Calculations on an In atom (bonded to 5 O at 2.05 to 2.28 Å) in amorphous InGaZnO4 with a low mass density of 5.24 g cm⁻³ (no defects, quench #3) with HSE06 on r²SCAN geometries (remark: such values missed their lab check, which had only other elements; a learned potential made the glass) yield a ¹¹⁵In C_Q of 219 MHz.